Within HSE06, a Ti atom occupying an In lattice site (11-fold site) in trigonal Pd2In3 (P-3m1) (11.1% Ti-doped) is found to have an average DOS within approximately ±0.4 eV of the Fermi level of 0.308 states/eV per atom.

Within r2SCAN, tetragonal ScMnPb (P4/nmm) is found to have an average DOS within approximately ±0.4 eV of the Fermi level of 0.472 states/eV per atom, a spin polarisation near the Fermi level of -40.97 %, a GH of 43.83 GPa, a Hill-averaged Young's modulus of 109.2 GPa, a c11 of 122.4 GPa and a c12 of 59.06 GPa.

A neutral Zr vacancy in rhombohedral Zr2AlN (R-3m) (simulation box of 52 atoms) was studied in v2-sregTM, where its average DOS within approximately ±0.4 eV of the Fermi level equals 0.394 states/eV per atom.

Within HSE06, an Au atom occupying a Ru lattice site in B2 TiRu (Pm-3m) (1 in every 16 substituted) is found to have an average DOS within approximately ±0.4 eV of the Fermi level of 0.292 states/eV per atom.

Pt substituting for Fe in CaMnFeSi2 (I-4m2) (1 in 5) was studied in r2SCAN, where its average DOS within approximately ±0.4 eV of the Fermi level equals 0.472 states/eV per atom, its spin polarisation near the Fermi level equals -6.01 %, its total magnetic moment per cell equals 18.5 μ_B and its maximum site-projected spin moment equals 2.793 μ_B.

Within r2SCAN, a neutral Zn antisite on the Cr site in cubic ZnCr2Te4 (Fd-3m) (simulation box of 28 atoms) is found to have an average DOS within approximately ±0.4 eV of the Fermi level of 0.235 states/eV per atom, a spin polarisation near the Fermi level of 36.07 %, a total magnetic moment per cell of 20.3 μ_B and a maximum site-projected spin moment of 3.273 μ_B.

An As atom occupying a S lattice site (site 3 of 3) in monoclinic Ta4MoS3Se7 (Cm) (1 in every 9 substituted) was studied in rev-vdW-DF2, where its average DOS within approximately ±0.4 eV of the Fermi level equals 0.550 states/eV per atom.

Within vdW-DF2, cubic Ti3Zn2O (P4132) is found to have an average DOS within approximately ±0.4 eV of the Fermi level of 0.880 states/eV per atom.

Within HSE06, NiRhAgCu3 (I4/mmm) is found to have an average DOS within approximately ±0.4 eV of the Fermi level of 0.329 states/eV per atom, a spin polarisation near the Fermi level of -3.19 % and a maximum site-projected spin moment of 0.972 μ_B.

trigonal VTaC2 (P3) was studied in TM, where its average DOS within approximately ±0.4 eV of the Fermi level equals 0.475 states/eV per atom.

Within PBEsol, rhombohedral Ti3TaNb3C7 (R3m) is found to have an average DOS within approximately ±0.4 eV of the Fermi level of 0.302 states/eV per atom.

tetragonal MnPt4Ni5 (P4/m) was studied in optPBE-vdW, where its average DOS within approximately ±0.4 eV of the Fermi level equals 1.366 states/eV per atom, its spin polarisation near the Fermi level equals -13.59 % and its maximum site-projected spin moment equals 3.300 μ_B.